DFT results

[PET-OMAD-S+D3(BJ) (machine-learned potential)] As2 Ga4 N1 P1 (I-4, #82): cell volume per atom = 18 A^3/atom
[PBEsol] In3GaO6 (R3): lowest Γ-point phonon frequency excluding acoustic modes (imaginary reported as negative) = 125.8 cm^-1
[AM05] Mn-Pt-Ni compound MnPtNi2 (C2/m, #12): D(E) averaged from about 0.4 eV below to about 0.4 eV above E_F = 1.131 states/eV per atom, DOS spin polarization near E_F = 12.01 %, highest spin magnetic moment among all atomic sites = 3.340 μB
[LDA] Ba3CaTe4 (Cmmm), +2% biaxial strain in the (001) plane, other dimensions held: energy relative to the unstrained structure = 7.442 meV/atom, half-trace of the in-plane stress tensor (compression negative) = 1.582 GPa